Crystal  Symmetry  Case  Functional  Remark  Result
α-cristobalite SiO2(101) with 4.9 single silanols per nm²  -  O atom (in Cl3H2HfO2Y; bonded to 2 H and Y) of the adsorbed product of the step Y-O-H* + HfCl4 → Y-O-HfCl3* + HCl (earlier: YCp3 binds at O-H and loses Cp as CpH, then H2O replaces the grafted group's Cp with OH, releasing CpH (twice)), coverage 0.61 per nm²  r2SCAN+rVV10  one OH had gained or lost an atom beforehand, which the equation doesn't show; the product may have lower forms  shortest O-H bond distance 0.96 Å; maximum O–H bond length 0.97 Å; O–Y bond length 2.41 Å; height relative to the topmost heavy atom of the surface before adsorption 1.5 Å
amorphous HfO₂ surface with an OH density of 6.7 nm⁻²  -  benzoic acid adsorbed, 1.19 nm² cell  transition-state theory on HSE06-D3(BJ)//r2SCAN+rVV10  not checked against measurements; one patch of a glass that a learned potential made  Arrhenius E_des for intact molecular desorption at 250 °C 1.76 eV; lg(k_des/s⁻¹), molecular desorption, T = 150 °C -2.5; lg(k_des/s⁻¹), molecular desorption, T = 250 °C 1.6; lg(k_des/s⁻¹), molecular desorption, T = 350 °C 4.3; lg(k_des/s⁻¹), molecular desorption, T = 450 °C 6.2
3C-SiC  F-43m  B on C's site, 3C polytype, charge +1, spin 1, about C3v symmetry, nucleus: Si with 4 C at 1.88 to 1.89 Å, 3.64 Å from the atom with the most spin, mean of 3 alike  DD-PBE0 on HSE06 geometries  the ground state is unsure; the isotropic part lacks core polarization  ²⁹Si isotropic hyperfine coupling constant 3.60 MHz; A_dip(²⁹Si) (A∥ = A_iso + 2A_dip) -0.12 MHz
N on O's site in amorphous InGaZnO4 (cooled at 3 K/ps)  -  at an O site originally bonded to Ga at 1.85 Å, Zn at 2.03 Å, Zn at 2.07 Å, Zn at 2.09 Å, Fermi level at the conduction band minimum, against ½N2 and ½O2  DD-PBE0  a learned potential made the glass; not checked against measurements, and a related check on crystals missed; one site in one model  E^f (q = +1) 5.75 eV; E^f (q = -1) 3.22 eV